DFT results

## orthorhombic Hf3Pd4Ge2Si2 in Immm
r2SCAN results
density of states at the Fermi level with spin-orbit coupling: 0.18 per eV per atom

## tetragonal Zr5Ru4Pt in P4/mmm
r2SCAN results
number of electrons in occupied 4d states per Zr atom: 2.9
zirconium 4d band centre (filled states only, Fermi level at zero): -3.00 eV
number of electrons in occupied 4d states per Ru atom: 7.4
ruthenium 4d band centre (filled states only, Fermi level at zero): -2.81 eV
number of electrons in occupied 5d states per Pt atom: 8.9
platinum 5d band centre (filled states only, Fermi level at zero): -4.18 eV

## orthorhombic cobalt phosphoselenide (CoPSe) in Pmn21
r2SCAN results
NN Co–P separation: 2.24 Å
NN P–Se separation: 2.34 Å

## orthorhombic BaLaCuCmO5 in Cmmm
r2SCAN+U results
ΔE_f: -2.91 eV atom⁻¹